We ran HSE06 hybrid DFT on Ba2 O5 U1 (space group C2/c) (remark: or more) and found that its HSE06 electron effective mass along the heaviest direction is 50 m0.